According to HSE06, vanadium (V, which isn't a vacancy) on B's site in BN (F-43m) (charge -1, spin 3/2, about C3v symmetry, nucleus: B with 4 N at 1.51 to 1.59 Å, 2.6 Å from the atom with the most spin, mean of 6 alike) (remark: in a test radical the isotropic part was over 25% off the all-electron value) has a principal ¹¹B hyperfine value (smallest in size) of 4.01 MHz, a principal ¹¹B hyperfine value (middle in size) of 4.28 MHz, a principal ¹¹B hyperfine value (largest in size) of 7.31 MHz and a core-polarization part of the isotropic ¹¹B hyperfine coupling of -0.34 MHz.